formula & symmetry & system & functional & remark & lattice thermal conductivity at 300 K (1e21 defects/cm³) [W/(m K)] \\
\hline
4H-silicon carbide & #186 & scandium substituting for carbon, 4H polytype, hexagonal (h) C site, charge +3, 2 unpaired electrons, Sc relaxed off the site, like an interstitial beside a vacancy, no free-carrier scattering, averaged over directions & PBEsol (partly with r2SCAN force constants) + T-matrix and Boltzmann transport & the same calculation in r2SCAN missed its lab check on dopants that give free carriers; the defect's scattering is probably a little low; leaves out scattering by the defect's spin or reorientation; rough, as it's largely extrapolated to long waves; from a small supercell, whose images affect the defect strongly & 49.6 \\